Calculated properties

We ran RPBE//r²SCAN+rVV10 on the etch step (*O)SiF3 + CH3F(g) → *OCH3 + SiF4(g) (CH3F breaking the last Si-O back bond; once the site has reacted with 2 HF) on (101)-oriented α-cristobalite SiO2 with 4.9 single surface silanol groups per square nanometer (computational cell spanning 1.63 nm² in the surface plane) (remark: not checked against measurements) and found that its pre-reaction adsorption energy (negative = favorable) is -0.01 eV, its E(separated products) − E(separated reactants) is -0.40 eV, its ΔE (separated reactants → adsorbed products) is 0.08 eV and its desorption energy of the gas-phase product is -0.48 eV.

We ran HSE06-D3(BJ)//r²SCAN+rVV10 on the reaction SiH3(g) + Cl* → SiH3Cl(g) (abstraction by a radical) at a surface Si atom on Cl-covered Si(111) (1.15 nm² cell) (remark: not checked against measurements) and found that its adsorption energy prior to reaction (negative values indicate binding) is -0.19 eV, its E(separated products) − E(separated reactants) is -0.53 eV, its energy of the adsorbed products relative to the separated reactants, prior to desorption is -0.91 eV and its gaseous product desorption energy is 0.38 eV.

When the reaction Si2H6(g) → SiH3* + SiH3* (dissociative adsorption; SiH3 goes to the Si atom and SiH3 to the C atom) at the two atoms of one dimer (bare Si and bare C) on otherwise H-passivated Si(001)-2×1 surface (cell cross-section 2.36 nm² parallel to the surface) is calculated with ωB97M-V//r²SCAN+rVV10 with a CCSD(T) cluster correction (remark: not checked against measurements), the adsorption energy prior to reaction, negative for binding is -0.56 eV and the reaction energy relative to the separated reactants is -2.75 eV.

When the etch step (*Ge)2(*GeH)GeF + H2O(g) → (*Ge)(*GeH)GeF(OH) + *GeH (H2O breaking the Ge-Ge back bond) on Ge(100)-(2×1), with one H on each dimer atom (1.28 nm² cell) is calculated with HSE06-D3(BJ)//r²SCAN+rVV10 with a ωB97M-V cluster correction (remark: not checked against measurements), the pre-reaction adsorption energy (negative = favorable) is -0.43 eV and the reaction energy from separated reactants to product is 0.38 eV.

When the reaction SiH3CH3(g) → SiH2CH3* + H* (dissociative adsorption) at the two atoms of one dimer (bare Si and bare Si) on clean Si(001)-(2×1) with one Ge substituted at the closest like top-layer site that is not bonded to the reaction site (cell cross-section 2.36 nm² parallel to the surface) is calculated with r²SCAN+rVV10 (remark: not checked against measurements), the adsorption energy prior to reaction, negative for binding is -0.66 eV and the reaction energy relative to the separated reactants is -2.32 eV.

We ran HSE06-D3(BJ)//r²SCAN+rVV10 with a ωB97M-V cluster correction on the reaction N-H* + MoCl5 → N-MoCl4* + HCl (first ligand exchange) on β-Si3N4(0001) with 6.0 NH2 and 6.0 NH per nm² (1.50 nm² cell) (remark: not checked against measurements) and found that its adsorption energy prior to reaction, negative for binding is -1.45 eV and its ΔE_rxn from the separated reactants to the adsorbed products, prior to desorption is -1.28 eV.